Calculated properties

PBE0 run on Mg2Zn2SeTe3 [P-4m2] finished: calculated band gap = 3.17 eV